Simulation summary

## cubic Cu5Ti (F-43m, No. 216), vanadium-for-Ti substitution, 1 in 4
PBEsol results
remark: doubtful
net spin magnetisation per cell: 1.78 μ_B

## pyrite-type lead(IV) oxide, Co(Pb), 1 in 8
r2SCAN+rVV10 results
remark: doubtful
net spin magnetisation per cell: 1.031 μ_B
largest on-site spin moment: 0.799 μ_B

## SmBi2O4Br (P4/mmm), neutral Br-on-Bi antisite, 32-atom cell
HSE06 results
net spin magnetisation per cell: 20 μ_B
largest on-site spin moment: 4.918 μ_B

## tetragonal Al2AgLiSe4 (I-4, No. 82), neutral Ag(Al) (site 1 of 2), 32-atom cell
r2SCAN results
remark: doubtful: the moment doesn't fit the electron count, so bands are partly filled on this k-mesh
net spin magnetisation per cell: 1.349 μ_B
largest on-site spin moment: 0.179 μ_B

## monoclinic silicon diselenide (P21/c, No. 14), Sb(Se) (site 2 of 4), 1 in 16
r2SCAN+D4 results
net spin magnetisation per cell: 1 μ_B
largest on-site spin moment: 0.331 μ_B

## trigonal CoRbO6I (P312, No. 149), neutral O(i), 27-atom cell
HSE06 results
net spin magnetisation per cell: 3 μ_B
largest on-site spin moment: 0.923 μ_B

## triclinic Ba4PI5 (P-1, No. 2), Se(I) (site 3 of 3), 1 in 15
r2SCAN results
net spin magnetisation per cell: 1 μ_B

## ZrSiO4 (I41/amd), Rh substituting for Zr, 1 in 6
mBEEF results
net spin magnetisation per cell: 3 μ_B
largest on-site spin moment: 1.918 μ_B

## trigonal Sn2ZrSe6 (P-3m1, No. 164), Sb(Se) (site 3 of 3), 1 in 24
rVV10 results
remark: doubtful
net spin magnetisation per cell: 0.329 μ_B
largest on-site spin moment: 0.084 μ_B

## rhombohedral CdPbNa2Cl6 (R3, No. 146), neutral V(Na) (site 1 of 2), 30-atom cell
r2SCAN+rVV10 results
net spin magnetisation per cell: 0.998 μ_B
largest on-site spin moment: 0.165 μ_B

## K2CaMgAs2 (P-4m2), Sn substituting for As, 1 in 8
r2SCAN+rVV10 results
net spin magnetisation per cell: 1 μ_B
largest on-site spin moment: 0.371 μ_B

## defect chalcopyrite CdAl2S4 (I-4), Zn substituting for Al (site 2 of 2), 1 in 10
PBEsol results
net spin magnetisation per cell: 0.998 μ_B
largest on-site spin moment: 0.091 μ_B

## trigonal SnLiRbF6 (P312, No. 149), neutral V(F), 27-atom cell
PBEsol results
net spin magnetisation per cell: 1 μ_B

## M'-LuTaO4 (P2/c), Mo substituting for Lu, 1 in 4
r2SCAN results
net spin magnetisation per cell: 3 μ_B
largest on-site spin moment: 2.457 μ_B

## tetragonal GaPSe4 (P-42c, No. 112), As(Se), 1 in 32
LDA results
net spin magnetisation per cell: 1 μ_B
largest on-site spin moment: 0.114 μ_B

## tetragonal AcKCl4 (P4/mmm, No. 123), neutral H(i), 24-atom cell
PBEsol results
net spin magnetisation per cell: 1 μ_B
largest on-site spin moment: 0.869 μ_B

## In3Ga4AlSb8 (Cm), neutral Sb-on-In antisite (site 1 of 3), 48-atom cell
LDA results
remark: doubtful: the moment doesn't fit the electron count, so bands are partly filled on this k-mesh
net spin magnetisation per cell: 0.594 μ_B
largest on-site spin moment: 0.085 μ_B

## monoclinic In3Sc3YN7 (Cm, No. 8), neutral V(In) (site 1 of 3), 42-atom cell
optB88-vdW results
remark: doubtful: the moment doesn't fit the electron count, so bands are partly filled on this k-mesh
net spin magnetisation per cell: 0.755 μ_B
largest on-site spin moment: 0.183 μ_B

## ZnCaSi2O6 clinopyroxene, Sb(Si), 1 in 8
r2SCAN results
net spin magnetisation per cell: 1 μ_B
largest on-site spin moment: 0.199 μ_B

## monoclinic Mn6Ca3S2I16 (C2/m, No. 12), close pair
BEEF-vdW results
net spin magnetisation per cell: 28 μ_B
largest on-site spin moment: 4.385 μ_B

## monoclinic Na2HOBr (P21/m, No. 11), neutral V(Na) (4-fold site), 30-atom cell
DD-RSH-CAM results
remark: doubtful
net spin magnetisation per cell: 1 μ_B

## trigonal NaKTeBr6 (P312, No. 149), neutral Br(i), 27-atom cell
PBEsol results
net spin magnetisation per cell: 1 μ_B
largest on-site spin moment: 0.465 μ_B

## Li2TlAlSe4 (I-4), neutral Tl vacancy, 40-atom cell
r2SCAN results
net spin magnetisation per cell: 1 μ_B
largest on-site spin moment: 0.268 μ_B

## monoclinic BiLaO3 (P21/c, No. 14), neutral V(La), 40-atom cell
LDA results
net spin magnetisation per cell: 1 μ_B
largest on-site spin moment: 0.213 μ_B